DFT results

[r²SCAN] TlBiF4 (R-3m, No. 166): density ρ = 7.39 g/cc, E_hull (compound itself excluded from the hull) = 40 meV atom⁻¹, cohesion energy = 3.67 eV atom⁻¹
[HSE] Cs2AgBi (Cmcm, No. 63): computed minimum direct energy gap = 1.45 eV
[r²SCAN] cubic perovskite cesium cadmium fluoride: density ρ = 5.60 g/cc, E_hull (compound itself excluded from the hull) = -33 meV atom⁻¹, cohesion energy = 3.61 eV atom⁻¹ [experiment: density 5.639 g/cm³ (perovskite (cubic), 298 K, X-ray)]
[r²SCAN+rVV10] Cs2TlGaCl6 (Fm-3m, No. 225): average volume per atom = 30.6 Å³/atom